CsO (caesium peroxide) in Cmce, orthorhombic, (110) face, 13.3 Å film by LDA -> electron affinity 1.10 eV